Within r2SCAN, WFeAl [I4mm] is found to have a D(E_F) with spin-orbit interaction of 0.44 per eV per atom and a cohesive energy E_c including the spin-orbit interaction of 5.30 eV/atom.

Within r2SCAN, rhombohedral AcTi₄S₈ [R3̄m] is found to have a D(E_F) with spin-orbit interaction of 0.53 per eV per atom.

Within r2SCAN, tetragonal HfIr₂Pd [P4/mmm] is found to have a D(E_F) with spin-orbit interaction of 0.55 per eV per atom.

Within r2SCAN, Hf2TiPd9 [P4/mmm] is found to have a D(E_F) with spin-orbit interaction of 0.17 per eV per atom.

Within r²SCAN+rVV10, BaAuSb [P63/mmc] is found to have a D(E_F) with spin-orbit interaction of 0.03 per eV per atom.

Within r2SCAN, orthorhombic Ta₆W₅Ru [Immm] is found to have a D(E_F) with spin-orbit interaction of 0.44 per eV per atom and a cohesive energy E_c including the spin-orbit interaction of 7.62 eV/atom.

orthorhombic Sc₆Co₂Bi [Immm] was studied in r2SCAN, where its D(E_F) with spin-orbit interaction equals 0.63 per eV per atom.

Within r2SCAN, orthorhombic Sc₆SnSe₄ [Cmcm] is found to have a D(E_F) with spin-orbit interaction of 0.64 per eV per atom.

orthorhombic Ag₂SbAsSe₄ [Imma] was studied in r2SCAN, where its D(E_F) with spin-orbit interaction equals 0.09 per eV per atom.

orthorhombic Mg₄Sn₃ [Immm] was studied in r2SCAN, where its D(E_F) with spin-orbit interaction equals 0.35 per eV per atom.

Within r2SCAN, rhombohedral HfPd₁₂Au₆ [R3̄] is found to have a D(E_F) with spin-orbit interaction of 0.39 per eV per atom.

tetragonal La₂MnIr₄P₃ [P4̄m2] was studied in r2SCAN, where its D(E_F) with spin-orbit interaction equals 0.50 per eV per atom and its cohesive energy E_c including the spin-orbit interaction equals 5.67 eV/atom.

Within r2SCAN, tetragonal Mg₄InBi [P4/mmm] is found to have a D(E_F) with spin-orbit interaction of 0.08 per eV per atom.

triclinic RbNp₂Cl₈ [P1̄] was studied in r²SCAN+rVV10, where its D(E_F) with spin-orbit interaction equals 0.58 per eV per atom.

Within r2SCAN, tetragonal SrSc₄Pt₅ [P4/mmm] is found to have a D(E_F) with spin-orbit interaction of 0.48 per eV per atom.

AgPb2IrO6 [R3] was studied in r2SCAN, where its D(E_F) with spin-orbit interaction equals 0.44 per eV per atom.

Within r2SCAN, orthorhombic Sc₆Ag₅Au [Cmmm] is found to have a D(E_F) with spin-orbit interaction of 0.70 per eV per atom.

monoclinic TaRh₂Ir₈ [C2/m] was studied in r2SCAN, where its D(E_F) with spin-orbit interaction equals 0.89 per eV per atom and its cohesive energy E_c including the spin-orbit interaction equals 6.52 eV/atom.

Within r2SCAN, tetragonal RuIrCu [P4/nmm] is found to have a D(E_F) with spin-orbit interaction of 0.72 per eV per atom and a cohesive energy E_c including the spin-orbit interaction of 5.43 eV/atom.

Within r2SCAN, monoclinic Ba₂PdOsO₆ [C2/m] is found to have a D(E_F) with spin-orbit interaction of 0.06 per eV per atom.

orthorhombic Ca₃Au₄Al₄ [Immm] was studied in r2SCAN, where its D(E_F) with spin-orbit interaction equals 0.44 per eV per atom.

Ti5TaIn4 [P4/mmm] was studied in r2SCAN, where its D(E_F) with spin-orbit interaction equals 0.61 per eV per atom.

Within r²SCAN+U, orthorhombic Cr₃Ta₈O₂₄ [Pmm2] is found to have a D(E_F) with spin-orbit interaction of 0.04 per eV per atom.

Within r2SCAN, orthorhombic W₂Rh₅Pt [Amm2] is found to have a D(E_F) with spin-orbit interaction of 0.79 per eV per atom and a cohesive energy E_c including the spin-orbit interaction of 6.10 eV/atom.